Simulation summary

Sc2GaAlN4 in P4mm, No. 99 / HISS (remark: doubtful) / me*: 0.32 m₀
PdAl4Si in R-3m, No. 166 / DFT-HSE06 / electronic DOS in a window of about ±0.2 eV centered on the Fermi energy: 0.223 states/eV per atom
Hf2Ge in I4/mcm, No. 140, +0.5% [110] uniaxial strain / PET-MAD-S 1.6 (machine-learned potential) / lowest optical phonon frequency at Γ (imaginary shown as negative): 82.34 cm-1
ZnH4O2Br2 in C2/m, No. 12 / DFT-PBEsol / ΔEf: -1.04 eV/atom; vs experiment: ZnH4O2Br2 (phase not stated): formation enthalpy = -224 kcal/mol (298.15 K)